Calculated properties

With PBEsol, we obtain for the neutral oxygen vacancy (next to 5 Ba and 1 La) in monoclinic Ba3LaO4 [C2/m] (cell size N_atoms = 32) a density of states within about 0.4 eV of the Fermi level of 0.338 states/eV per atom.